DFT results

Crystal, Method, "Computed smallest direct band-gap energy E_g,dir [eV]", ρ [g/cm³], Formation energy ΔE_cp relative to the most competing phases [meV per atom]
scheelite-type ZnSrF₄, r2SCAN0, 8.85, 4.47, 20